DFT results

r2SCAN+rVV10 predicts that TaAs(001) (I4_1md)/GaN(11-20) (P6_3mc) has a minimum distance across the interface d_min of 2.18 Å and an interface dipole of 0.250 eV.
r2SCAN+rVV10 gives Co(0001) (P6_3/mmc)/CdCl2(0001) (R-3m) a minimum distance across the interface d_min of 2.67 Å and an interface dipole of 0.820 eV.